Calculated properties

We ran RPBE//r²SCAN+rVV10 on the etch step (*O)3SiF + COF2(g) → (*O)2SiF2 + *OCOF (COF2 breaking the Si-O back bond) on amorphous SiO2 with 4.1 F per nm² (at the Si that starts bonded to F at 1.56, O at 1.61, O at 1.62 and O at 1.64 Å, whose 1.64 Å bond breaks, 1.45 nm² cell) (remark: r2SCAN+rVV10 missed its lab check on barriers; one patch of a glass that a learned potential made; one site of one small amorphous model; the surface is metastable, as it has a lower form) and found that its energy barrier from the adsorbed reactants to the transition state is 1.88 eV, its relative TS energy (separated reactants = 0) is 2.30 eV, its reverse activation barrier is 3.50 eV and its overall E_a (max. rise from any state to a later state) is 2.30 eV.